Simulation summary

Compound & Symmetry & Case & Theory & Result \\
\hline
orthorhombic InSc5N6 & Cmmm, No. 65 & N-site C (C_N) (site 3 of 4), 1 in 12 & MACE-MPA-0 (machine-learned potential) & substitutional energy 3.0 eV \\
tetragonal CdMg2PI2Cl & P4/mmm, No. 123 & neutral antisite Cd on the P sublattice (Cd_P), 28-atom cell & PBE & mean radial shift ⟨Δr⟩ of the defect's first neighbours (negative if inward) 0.365 angstrom; maximum host-atom displacement 0.416 angstrom \\